lithium titanium selenide Li2TiSe3 (space group Imm2) by WC -> calculated band gap 1.54 eV
calcium iron niobium oxide Ca3FeNb2O9 (space group P-3m1) by AM05+SOC -> calculated band gap 0.00 eV